DFT results

Formula, Symmetry, Functional, Result
Cu4Zn3Al, I4/mmm, PBEsol, stiffness matrix element C33 143.3 GPa; stiffness matrix element C44 108.5 GPa; Poisson's ratio (Hill) 0.366; longitudinal sound velocity v_l (polycrystalline) 4.892 km/s; aggregate shear-wave velocity V_S 2.249 km/s; elastic Debye temperature θ_D 325.9 K
InGa2B2Sb5, R3m, PBEsol, stiffness matrix element C33 135.0 GPa; stiffness matrix element C44 29.68 GPa; Poisson's ratio (Hill) 0.271; Vickers hardness predicted by an empirical model 4.869 GPa; longitudinal sound velocity v_l (polycrystalline) 4.189 km/s; aggregate shear-wave velocity V_S 2.348 km/s